GaAl3P2Sb2 (space group Cm), Sn substituting for Sb (site 2 of 2), 1 in 12 by LDA (remark: doubtful: it includes the strain energy of another functional's geometry) -> substitutional energy 0.92 eV
cubic Ba₂LaRhO₆ (barium lanthanum rhodium oxide) (space group Fm3̄m), S_O center, 1 in 18 by HSE06 -> D(E) averaged from about 0.4 eV below to about 0.4 eV above E_F 0.007 states/eV per atom, M_tot per cell 6 Bohr magnetons, maximum spin magnetic moment on a single atom 1.107 Bohr magnetons
Sr2Ga2Ge (space group C2/m), (010) surface, 8.4 Å film by GGA-PBEsol -> D(E) averaged from about 0.2 eV below to about 0.2 eV above E_F 0.695 states/eV per atom
orthorhombic MgSc₃Pt₂ intermetallic (space group Pmc2₁), neutral v_Pt center (next to 4 Mg and 5 Sc), 24-atom cell by HSE06 -> D(E) averaged from about 0.4 eV below to about 0.4 eV above E_F 0.678 states/eV per atom
HgTlInPbBr4 (space group Cm) by MS2 -> electron band mass 0.36 m₀
monoclinic Cu₄GeSe₆Ti (space group Cm) by r²SCAN -> mixing enthalpy with respect to Imm2 Cu₂GeSe₃ and Imm2 Cu₂TiSe₃ 0.542 meV per atom
orthorhombic Cs₂Li₂TiSe₄ (cesium lithium titanium selenide) (space group C222) by LDA (remark: doubtful: it includes the strain energy of another functional's geometry) -> formation enthalpy -1.30 eV per atom
hexagonal Mg₃La₃Pd₂In intermetallic (space group P6̄2m), (101̄0)-oriented surface, 13.0 Å film by r²SCAN -> WF 2.77 eV
tetragonal HgSe₄SiTl₂ (space group I4̄2m), (001)-oriented surface, 13.4 Å film by WC (remark: doubtful: it includes the strain energy of another functional's geometry) -> surface formation energy 0.65 J/m2
tetragonal Li₂AlGaTe₄ (lithium aluminum gallium telluride) (space group I4̄) by GGA-PBEsol -> hole effective mass (harmonic mean over directions) 0.378 m₀, modulus of rigidity (Hill average) 12.33 GPa, polycrystalline Young's modulus (Hill) 32.50 GPa, highest Gamma-point phonon wavenumber of the calculated cell 323.7 1/cm, mixing enthalpy with respect to I4̄2d LiGaTe₂ and I4̄2d LiAlTe₂ 0.737 meV per atom, Poisson's ratio from the Hill-averaged bulk and shear moduli 0.318
monoclinic CoB₂O₄ (cobalt metaborate) (space group C2/c) by MACE-MPA-0 (machine-learned potential) (remark: not the ground state) -> modulus of rigidity (Hill average) 77.18 GPa, polycrystalline Young's modulus (Hill) 200.2 GPa, Poisson's ratio from the Hill-averaged bulk and shear moduli 0.297
rock-salt titanium monocarbide (space group Fm3̄m) by SOGGA11 -> D(E) averaged from about 0.4 eV below to about 0.4 eV above E_F 0.153 states/eV per atom
rhombohedral Al₂Ga₃P₄Sb (space group R3m), (112̄0)-oriented surface, 5.9 Å film by LDA (remark: doubtful: it includes the strain energy of another functional's geometry) -> surface formation energy 0.91 J/m2
cubic MgPtNiAl intermetallic (space group F4̄3m), (110)-oriented surface, 12.8 Å film by GGA-PBEsol -> WF 4.45 eV
trigonal As₅Ga₄In₂P (space group P3m1) by HSE12s -> calculated largest gap near E_F 0.918 eV, calculated energy gap between occupied and unoccupied states 0.918 eV
trigonal UV₂O₆ (uranium vanadium oxide) (space group P3̄1m), Nb_V center, 25% Nb by HSE06 (remark: doubtful) -> D(E) averaged from about 0.4 eV below to about 0.4 eV above E_F 0.000 states/eV per atom
orthorhombic Hg₂Zn₃S₅ (mercury zinc sulfide) (space group Imm2), (100)-oriented surface, 5.9 Å film by HISS+SOC -> IP 6.83 eV
La6AlBi (space group P4/mmm), neutral Bi vacancy, 32-atom cell by MS-B86bl -> D(E) averaged from about 0.4 eV below to about 0.4 eV above E_F 1.269 states/eV per atom
BaOsFeO6 (space group P312), (11-20) surface, 10.2 Å film by HSE06 (remark: doubtful: this k-mesh is coarse for a metal) -> IP 6.12 eV
tetragonal SrCa₂Au₃ intermetallic (space group P4/mmm) by r²SCAN -> lattice constant a 3.673 Å, lattice constant c 10.98 Å, calculated density 8.503 g/cm^3, average distance from each atom to its closest neighbor 3.139 Å, shortest interatomic distance 3.098 Å
Mg₄PtPdGe₂ (magnesium platinum palladium germanide), film, in (112̄0) orientation,, about 9 Å thick by HSE06 -> calculated electronic band gap 0.00 eV
tetragonal Ba₂CrFO₃ (space group P4/nmm), (100)-oriented surface, 3.9 Å film by r²SCAN -> magnetic moment 0.43 μB per atom
Mg4AgGa5 (space group P4/mmm), (101) surface, 11.9 Å film by BEEF-vdW -> D(E) averaged from about 0.2 eV below to about 0.2 eV above E_F 0.330 states/eV per atom
monoclinic BaAgCrTe₃ (barium silver chromium telluride) (space group P2₁/m), (010)-oriented surface, 8.5 Å film by HSE06 (remark: doubtful: the k-mesh, or the interpolation on it, may be too coarse) -> calculated electronic band gap 0.00 eV